LuGaO3 (space group R3c) / GGA-PBEsol / density ρ 8.759 g cm⁻³ / mean nearest-neighbour (NN) spacing 1.982 Å / a 5.307 Å / unit-cell parameter c 13.65 Å / mean nearest-neighbour (NN) distance of gallium for a coordination number of 6 2.014 Å [measured: LuGaO3 (phase not stated): density 8.8 g/cm³]
La-Sn-Pb compound LaSn₂Pb (space group P4/mmm, no. 123) / GGA-PBE / density ρ 8.373 g cm⁻³ / mean nearest-neighbour (NN) spacing 3.444 Å / a 4.877 Å / unit-cell parameter c 4.865 Å / mean nearest-neighbour (NN) distance of tin for a coordination number of 12 3.446 Å / mean nearest-neighbour (NN) distance of lead for a coordination number of 12 3.446 Å
Mn3NiTi2O8 (space group R-3m) / GGA-PBEsol (remark: not the ground state) / density ρ 4.862 g cm⁻³ / mean nearest-neighbour (NN) spacing 1.926 Å / a 6.030 Å / unit-cell parameter c 14.55 Å / mean nearest-neighbour (NN) distance of nickel for a coordination number of 6 2.099 Å / mean nearest-neighbour (NN) distance of manganese for a coordination number of 6 2.115 Å
alpha-Ga2O3 (space group R-3c) / GGA-PBE / density ρ 6.159 g cm⁻³ / mean nearest-neighbour (NN) spacing 1.955 Å / a 5.066 Å / unit-cell parameter c 13.64 Å / mean nearest-neighbour (NN) distance of gallium for a coordination number of 6 2.032 Å [measured: density 6.44 g/cm³ (corundum, calculated from unit cell), a = 4.979, c = 13.429 Å (α (corundum type), 297 K, X-ray diffraction)]